First-principles data

the magnesium gold boride MgAu3B (space group Pm-3m, #221) was studied in DFT (LDA), where its density of states within about 0.2 eV of the Fermi level equals 0.298 states/eV per atom, its elastic constant C11 equals 258.7 GPa, its elastic constant C12 equals 84.86 GPa and its elastic constant C44 equals -6.85 GPa.
CsC8 (space group P6/mmm) was studied in DFT-PBEsol, where its density of states within about 0.2 eV of the Fermi level equals 0.218 states/eV per atom.
Within DFT-PBEsol, the silver bismuth sulfide Ag3BiS4 (space group I-42m, #121) is found to have a density of states within about 0.2 eV of the Fermi level of 0.565 states/eV per atom, a shear modulus (Hill average) of 11.38 GPa, a Young's modulus (Hill average) of 32.20 GPa, an elastic constant C11 of 72.12 GPa, an elastic constant C12 of 58.81 GPa and an elastic constant C13 of 58.62 GPa.
the W-Nb-Ru-Cu compound W2NbRu2Cu (space group P4mm, #99) was studied in DFT-PBEsol, where its density of states within about 0.2 eV of the Fermi level equals 0.967 states/eV per atom, its Drude plasma energy (mean over directions) equals 6.395 eV, its Drude plasma energy (in the basal plane) equals 7.106 eV, its resistivity times mean free path, ρλ (mean over directions) equals 6.334 10⁻¹⁶ Ω m² and its resistivity times mean free path, ρλ (in the basal plane) equals 4.957 10⁻¹⁶ Ω m².
Within rev-vdW-DF2, TiMo3CN3 (space group P3m1, #156) (remark: doubtful: the average over energy may be far from the value at the Fermi level itself, and can even change the other way) is found to have a density of states within about 0.2 eV of the Fermi level of 0.428 states/eV per atom.
the zirconium niobium tantalum germanide ZrNbTa2Ge2 (space group P4mm, #99) was studied in DFT (LDA), where its density of states within about 0.2 eV of the Fermi level equals 0.426 states/eV per atom.
Within MS-B86bl, the lutetium gallium aluminum nitride Lu3GaAlN5 (space group I4mm, #107) (fixed Sc3GaAlN5 cell) is found to have a density of states within about 0.2 eV of the Fermi level of 0.013 states/eV per atom.
Within DFT-r2SCAN, the Ag-Cu-Zn compound AgCuZn4 (space group C2/m, #12) is found to have a density of states within about 0.2 eV of the Fermi level of 0.201 states/eV per atom, a Drude plasma energy (mean over directions) of 8.835 eV and a resistivity times mean free path, ρλ (mean over directions) of 9.268 10⁻¹⁶ Ω m².